At the r2SCAN level, neutral Nb_Lu (site 2 of 2) in ordered LuTa0.5Nb0.5O4 (P2, No. 3) (simulation box of 24 atoms) shows a calculated largest spacing between adjacent energy levels near the Fermi level of 2.872 eV and a calculated energy gap between occupied and unoccupied states of 0.297 eV.

According to vdW-DF-C09, Ta_W in ordered W0.5Mo0.5O3 (P4mm, No. 99) (sublattice concentration 1/4) (remark: doubtful: the cell's symmetry or starting geometry may have kept it from a lower structure) has a calculated largest spacing between adjacent energy levels near the Fermi level of 0.375 eV and a calculated energy gap between occupied and unoccupied states of 0.000 eV.

According to PBEsol, neutral Zn_Mg in Mg2ZnO3 (C2/m, No. 12) (24-atom supercell under -1% (11-20) biaxial strain ({110} of the parent cubic lattice)) has a calculated largest spacing between adjacent energy levels near the Fermi level of 2.677 eV and a calculated energy gap between occupied and unoccupied states of 2.677 eV.

At the HSE06 level, neutral V_O (site 4 of 6) in TiSiO4 (P2, No. 3) (simulation box of 36 atoms) shows a calculated largest spacing between adjacent energy levels near the Fermi level of 4.175 eV and a calculated energy gap between occupied and unoccupied states of 4.175 eV.